Calculated properties

## monoclinic hafnium oxide, Ti_Hf, charge +1, spin 1/2, about C1 symmetry, nucleus: O with 3 Hf at 2.03 to 2.18 Å, 2.76 Å from the atom with the most spin
HSE06 results
remark: the sign means little, as η is near 1
quadrupole coupling eQVzz/h of ¹⁷O: -1.27 MHz
field-gradient asymmetry η: 0.98